Task: estimate the PET-MAD result for IrTeI [No. 216] (temperature: 800).
Answer: average coefficient of linear thermal expansion between 300 K and 800 K from MD simulations using a universal machine-learning potential 9.2 ×10⁻⁶ K⁻¹ and axial CTE anisotropy α_max − α_min (300–800 K, universal MLIP MD) 0.0 ×10⁻⁶ K⁻¹